Simulation summary

GFN1-xTB (tight binding) predicts that ordered Sn0.125Si0.875 in P3m1 ((0001) in-plane biaxial strain of +1%) (remark: doubtful: the gap is so narrow that the bands may be crossed or inverted) has a calculated lowest direct bandgap of 0.367 eV. SCAN gives Ni2P2S3Se3 in R3 a highest spin moment of any atom of 1.380 μ_B. r2SCAN+rVV10 gives intermetallic VPb3 in Pm-3n a density of states within about 0.2 eV of the Fermi energy of 0.662 states/eV per atom, a spin polarization around the Fermi energy of 7.23 % and a highest spin moment of any atom of 2.852 μ_B. HSE06@PBE gives TlAlF4 in P4/mmm a calculated energy band gap of 5.44 eV. HSE06@PBE gives Hf3ZrSe8 in C2/m (P-3m1 order) a calculated energy band gap of 1.20 eV. DFT (PBEsol) gives copper zinc oxide (CuZn2O3) in C2 a spin polarization around the Fermi energy of -50.07 %. PET-OMat-S (machine-learned potential) predicts that Al3Ga3PAs5 in P3m1 has a B_0 of 65 GPa. r2SCAN meta-GGA predicts that a two-dimensional (2D) nanosheet of ordered W0.5Mo0.5Te2 (+0.8% in-plane biaxial strain) has a calculated lowest direct bandgap of 1.045 eV. DFT (PBE) gives cesium gold silver chloride (CsAuAgCl3) in Ama2 ((001) in-plane biaxial strain of +2.4%) a cell parameter a of 6.373 angstrom, a b lattice parameter of 14.70 angstrom, a c lattice constant of 9.344 angstrom, a ρ_calc of 4.128 g/cc, an average nearest-neighbour interatomic distance of 2.671 angstrom and a shortest Au–neighbor distance in the first coordination shell of 2.329 angstrom. AM05 predicts that beta-bismuth arsenate ((001) in-plane biaxial strain of -1%) has a hole conductivity effective mass (directional harmonic mean) of 1.008 m_0. vdW-DF-C09 gives nickel platinum silicide (NiPt3Si4) in Pm ((100) in-plane biaxial strain of +1%) a density of states within about 0.2 eV of the Fermi energy of 0.290 states/eV per atom. As measured, Si (Fd-3m) has a band gap of 1.1 eV (crystalline). LDA+SOC predicts that Si (silicon) has a calculated energy band gap of 0.47 eV.